Simulation summary

Compound; Space group; System; Functional; Remark; Result
BaCuGe3; I4mm; -; HSE06 hybrid DFT; doubtful: it includes the strain energy of another functional's geometry; E_f -0.35 eV atom⁻¹
SSb2W(010) surface; No. 12; 4.8 Å thick; HSE06 hybrid DFT; -; calculated band-gap energy 0.99 eV
TiPt8; I4/mmm; Ge substituting for Pt (next to 11 Pt and 1 Ti), 6.25% Ge; rev-vdW-DF2; -; electronic DOS in a window of about ±0.4 eV centered on the Fermi energy 0.707 states/eV per atom
stannite-type Cu2S4SnZn; -; As at the Sn position, sublattice concentration 1/4; HSE06 hybrid DFT; -; "calculated maximum gap around the Fermi energy 0.441 eV; calculated HOMO-LUMO gap 0.000 eV"